We ran r2SCAN with semicore states on a Zn atom (bonded to 4 O at 1.88 to 2.17 Å) in a-InZnO (In:Zn = 1:3) (quenched sample no. 1, free of defects) (remark: such values missed their lab check; a learned potential made the glass; the sign means little, as η is near 1) and found that its electric quadrupole interaction constant C_Q(⁶⁷Zn) is -35.9 MHz.
We ran HSE06 on r2SCAN geometries on a Zn atom (bonded to 4 O; 3.49 Å from the defect) at interstitial H (charge +1; as a hydroxyl; nearest metals Ga at 2.5 Å, In at 2.8 Å, In at 2.9 Å, In at 3.0 Å and In at 3.0 Å) in low-density non-crystalline InGaZnO4 (mass density 4.75 g/cm³) (remark: such values missed their lab check; a learned potential made the glass; includes a lasting rearrangement of the glass) and found that its electric quadrupole interaction constant C_Q(⁶⁷Zn) is 17.0 MHz.